Calculated properties

defect of charge +2 consisting of holes self-trapped as a peroxide in an amorphous oxide of indium, gallium and zinc in the atomic ratio 1:4:1, on atoms within a few Å of an O site at the top of the valence band, originally bonded to Ga at 1.90 Å, Zn at 1.91 Å, Zn at 1.98 Å; DD-PBE0 (remark: a learned potential made the glass; not checked against measurements, and a related check on crystals missed; a single hole may be bound too weakly; one site in one model; includes a lasting rearrangement of the glass); correlation energy U including structural relaxation -0.44 eV